Simulation summary

Compound; Space group; System; Theory; Remark; Result
Au1 Ir2 Te4; Fd3̄m; neutral Ir vacancy (VIr), periodic cell with 56 atoms; r2SCAN meta-GGA; -; "mean outward shift of the defect site's first shell of neighbours -0.026 Å; largest shift of a host atom 0.118 Å"
Nb2 S8 Ta1 W1; Imm2; neutral S vacancy (VS) (site 1 of 4), periodic cell with 24 atoms; r2SCAN+D3(BJ); -; "mean outward shift of the defect site's first shell of neighbours 0.108 Å; largest shift of a host atom 0.387 Å"
HfTa3N6; P21/m; neutral Ta vacancy (site 1 of 3), 40-atom cell; r2SCAN meta-GGA; -; "mean outward shift of the defect site's first shell of neighbours 0.140 Å; largest shift of a host atom 0.194 Å"
Al2 Mo5 Ti1; R3̄m; neutral Al vacancy (VAl), periodic cell with 32 atoms; r2SCAN meta-GGA; doubtful: a label or description may not fit the structure that was computed; mean outward shift of the defect site's first shell of neighbours -0.164 Å